orthorhombic Sr3As2O (space group Pbam, No. 55) by r2SCAN+rVV10 → Pugh ratio (K/G) 1.52, longitudinal wave speed c_L 4.33 km s⁻¹, transverse sound velocity 2.56 km s⁻¹, average sound speed v_avg 2.84 km s⁻¹, θ_D 291 K, minimum lattice thermal conductivity 0.63 W m⁻¹ K⁻¹
PdCu2Au (space group P4/mmm) by DFT (r2SCAN) → free-carrier plasma energy without interband screening 6.65 eV, minimum unscreened plasma energy over polarizations 6.36 eV, plasmonic quality factor −ε_1/ε_2 at 633 nm 0.56, solar absorptance at zero transmittance 33 %, T_lum (film thickness 10 nm) 28 %, width of the hyperbolic region 0.00 eV